Calculated properties

Compound & Case & Method & Remark & Result \\
\hline
elementary step cyclo[CH(SiI3)CHCHCHCH]_ads → cyclo[CH(SiI2)CHCHCHCH]_ads + I_ads at the Si-terminated NiSi2(111) surface & - & r²SCAN+rVV10//rev-vdW-DF2 & the same calculation in rev-vdW-DF2 missed its lab check & E_a from the adsorbed reactant 0.93 eV; transition-state energy referenced to the vapor-phase reactant -0.91 eV \\
C6* (chain) → CCCC* + C2* on Si-terminated Mo3Si(110) & chain-C6: a chain of bare carbon atoms & rev-vdW-DF2 & this method missed its lab check & E_a from the adsorbed reactant 1.14 eV \\